{"compound": "a-In0.14Ge0.29Te0.17Se0.4", "method": "r2SCAN+rVV10", "remark": "a learned potential made the glass", "mean Z*_Ge [e]": 2.17, "mean Z*_In [e]": 3.08, "mean Z*_Se [e]": -2.07, "mean Z*_Te [e]": -1.40}
{"compound": "a-Ge0.2Si0.12As0.05Se0.63", "method": "r2SCAN+rVV10", "remark": "a learned potential made the glass", "mean Z*_As [e]": 1.33, "mean Z*_Ge [e]": 2.28, "mean Z*_Se [e]": -1.27, "mean Z*_Si [e]": 2.36}
{"compound": "a-Ga0.15Ge0.2Se0.65", "method": "r2SCAN+rVV10", "remark": "a learned potential made the glass", "mean Z*_Ga [e]": 2.40, "mean Z*_Ge [e]": 2.45, "mean Z*_Se [e]": -1.31}
{"compound": "amorphous silicon magnesium oxynitride (Mg/(Si+Mg) = 0.08, N/(N+O) = 0.17)", "method": "r2SCAN+rVV10", "remark": "a learned potential made the glass", "mean Z*_Mg [e]": 1.99, "mean Z*_N [e]": -1.99, "mean Z*_O [e]": -1.69, "mean Z*_Si [e]": 3.16}
{"compound": "amorphous In78Al13Si9 oxide", "method": "r2SCAN+rVV10", "remark": "a learned potential made the glass", "mean Z*_Al [e]": 2.75, "mean Z*_In [e]": 3.23, "mean Z*_O [e]": -2.06, "mean Z*_Si [e]": 3.30}
{"compound": "amorphous Si63Al16B14Zr7 oxide", "method": "r2SCAN+rVV10", "remark": "a learned potential made the glass", "mean Z*_Al [e]": 2.66, "mean Z*_B [e]": 2.18, "mean Z*_O [e]": -1.64, "mean Z*_Si [e]": 3.23, "mean Z*_Zr [e]": 4.04}
{"compound": "amorphous Ti51Al31Zr18 oxide", "method": "r2SCAN+rVV10", "remark": "a learned potential made the glass", "mean Z*_Al [e]": 3.22, "mean Z*_O [e]": -2.41, "mean Z*_Ti [e]": 4.87, "mean Z*_Zr [e]": 5.32}
{"compound": "amorphous Hf62Ti38 oxide", "method": "r2SCAN+rVV10", "remark": "a learned potential made the glass", "mean Z*_Hf [e]": 5.17, "mean Z*_O [e]": -2.53, "mean Z*_Ti [e]": 4.87}
{"compound": "a-Ge–As–Te (20 at.% Ge, 30 at.% As and 50 at.% Te)", "method": "r2SCAN+rVV10", "remark": "a learned potential made the glass", "mean Z*_As [e]": 0.35, "mean Z*_Ge [e]": 2.01, "mean Z*_Te [e]": -1.03}
{"compound": "amorphous Ta60Nb40 oxide", "method": "r2SCAN+rVV10", "remark": "a learned potential made the glass", "mean Z*_Nb [e]": 6.18, "mean Z*_O [e]": -2.53, "mean Z*_Ta [e]": 6.45}
{"compound": "a-Ge0.21Sb0.25Se0.54", "method": "r2SCAN+rVV10", "remark": "a learned potential made the glass", "mean Z*_Ge [e]": 2.29, "mean Z*_Sb [e]": 2.24, "mean Z*_Se [e]": -1.91}
{"compound": "non-crystalline Sn20.1Zn9.4W5.2O65.3", "method": "r2SCAN+rVV10", "remark": "a learned potential made the glass", "mean Z*_O [e]": -2.08, "mean Z*_Sn [e]": 4.18, "mean Z*_W [e]": 5.80, "mean Z*_Zn [e]": 2.28}
{"compound": "amorphous Hf56La44 oxynitride with 24% N", "method": "r2SCAN+rVV10", "remark": "a learned potential made the glass", "mean Z*_Hf [e]": 4.62, "mean Z*_La [e]": 4.21, "mean Z*_N [e]": -3.20, "mean Z*_O [e]": -2.66}
{"compound": "a-Ge0.14Sb0.22Se0.64", "method": "r2SCAN+rVV10", "remark": "a learned potential made the glass", "mean Z*_Ge [e]": 2.53, "mean Z*_Sb [e]": 2.92, "mean Z*_Se [e]": -1.56}
{"compound": "amorphous aluminum silicon hafnium zirconium oxynitride (Si/(Al+Si+Hf+Zr) = 0.31, Hf/(Al+Si+Hf+Zr) = 0.21, Zr/(Al+Si+Hf+Zr) = 0.09, N/(N+O) = 0.44)", "method": "r2SCAN+rVV10", "remark": "a learned potential made the glass", "mean Z*_Al [e]": 2.85, "mean Z*_Hf [e]": 4.46, "mean Z*_N [e]": -2.54, "mean Z*_O [e]": -2.17, "mean Z*_Si [e]": 3.22, "mean Z*_Zr [e]": 4.46}
{"compound": "amorphous In66Sn34 oxide", "method": "r2SCAN+rVV10", "remark": "a learned potential made the glass", "mean Z*_In [e]": 3.29, "mean Z*_O [e]": -2.11, "mean Z*_Sn [e]": 4.02}
{"compound": "a-Zn0.38Sn0.33In0.29Ox", "method": "r2SCAN+rVV10", "remark": "a learned potential made the glass", "mean Z*_In [e]": 3.31, "mean Z*_O [e]": -2.10, "mean Z*_Sn [e]": 3.98, "mean Z*_Zn [e]": 2.19}
{"compound": "a-B0.44Si0.34Na0.22O1.45", "method": "r2SCAN+rVV10", "remark": "a learned potential made the glass", "mean Z*_B [e]": 2.11, "mean Z*_Na [e]": 1.07, "mean Z*_O [e]": -1.55, "mean Z*_Si [e]": 3.12}
{"compound": "amorphous HfTiO4", "method": "r2SCAN+rVV10", "remark": "a learned potential made the glass", "mean Z*_Hf [e]": 5.23, "mean Z*_O [e]": -2.56, "mean Z*_Ti [e]": 4.99}
{"compound": "amorphous silicon zirconium oxynitride (Zr/(Si+Zr) = 0.05, N/(N+O) = 0.59)", "method": "r2SCAN+rVV10", "remark": "a learned potential made the glass", "mean Z*_N [e]": -2.30, "mean Z*_O [e]": -1.93, "mean Z*_Si [e]": 3.25, "mean Z*_Zr [e]": 4.53}
{"compound": "a-In0.71Ge0.29O1.65", "method": "r2SCAN+rVV10", "remark": "a learned potential made the glass", "mean Z*_Ge [e]": 3.45, "mean Z*_In [e]": 3.31, "mean Z*_O [e]": -2.04}
{"compound": "a-Ti0.39Ta0.37Zr0.24O2.19", "method": "r2SCAN+rVV10", "remark": "a learned potential made the glass", "mean Z*_O [e]": -2.57, "mean Z*_Ta [e]": 6.27, "mean Z*_Ti [e]": 5.03, "mean Z*_Zr [e]": 5.45}
{"compound": "a-Ge0.25As0.4Se0.35", "method": "r2SCAN+rVV10", "remark": "a learned potential made the glass", "mean Z*_As [e]": 0.05, "mean Z*_Ge [e]": 1.97, "mean Z*_Se [e]": -1.58}
{"compound": "amorphous Si31As19Se37Te13", "method": "r2SCAN+rVV10", "remark": "a learned potential made the glass", "mean Z*_As [e]": -0.01, "mean Z*_Se [e]": -1.31, "mean Z*_Si [e]": 1.90, "mean Z*_Te [e]": -0.75}
{"compound": "a-Sn0.54Zn0.23Zr0.14W0.09O1.86", "method": "r2SCAN+rVV10", "remark": "a learned potential made the glass", "mean Z*_O [e]": -2.13, "mean Z*_Sn [e]": 4.16, "mean Z*_W [e]": 5.43, "mean Z*_Zn [e]": 2.26, "mean Z*_Zr [e]": 5.13}
{"compound": "a-Ti0.61Ta0.28Nb0.06Ba0.05O2.12", "method": "r2SCAN+rVV10", "remark": "a learned potential made the glass", "mean Z*_Ba [e]": 3.00, "mean Z*_Nb [e]": 6.48, "mean Z*_O [e]": -2.57, "mean Z*_Ta [e]": 6.37, "mean Z*_Ti [e]": 5.14}
{"compound": "a-In0.08Ge0.09As0.1Te0.73", "method": "r2SCAN+rVV10", "remark": "a learned potential made the glass", "mean Z*_As [e]": 1.25, "mean Z*_Ge [e]": 2.01, "mean Z*_In [e]": 2.89, "mean Z*_Te [e]": -0.74}
{"compound": "a-Ti0.85Pb0.15O1.85", "method": "r2SCAN+rVV10", "remark": "a learned potential made the glass", "mean Z*_O [e]": -2.68, "mean Z*_Pb [e]": 3.44, "mean Z*_Ti [e]": 5.23}
{"compound": "amorphous Ge36Se42S22", "method": "r2SCAN+rVV10", "remark": "a learned potential made the glass", "mean Z*_Ge [e]": 2.38, "mean Z*_S [e]": -1.55, "mean Z*_Se [e]": -1.22}
{"compound": "a-Zn0.61Sn0.39Ox", "method": "r2SCAN+rVV10", "remark": "a learned potential made the glass", "mean Z*_O [e]": -2.07, "mean Z*_Sn [e]": 3.97, "mean Z*_Zn [e]": 2.17}
{"compound": "a-In0.55Ga0.17Zn0.17Si0.11O1.47", "method": "r2SCAN+rVV10", "remark": "a learned potential made the glass", "mean Z*_Ga [e]": 2.91, "mean Z*_In [e]": 3.23, "mean Z*_O [e]": -2.04, "mean Z*_Si [e]": 3.29, "mean Z*_Zn [e]": 2.14}
{"compound": "a-ZrHfOx (Zr:Hf = 79:21)", "method": "r2SCAN+rVV10", "remark": "a learned potential made the glass", "mean Z*_Hf [e]": 5.09, "mean Z*_O [e]": -2.56, "mean Z*_Zr [e]": 5.14}